DFT results

With DFT-LDA, we obtain for GeTi₂O₆ [C2, #5] a theoretical smallest direct gap of 3.576 eV.
Calculations on scandium copper gallium oxide (ScCu₂GaO₄) [P3̄m1, #164] (uniaxially strained by -1.6% along [0001]) with HSE yield a theoretical smallest direct gap of 3.688 eV.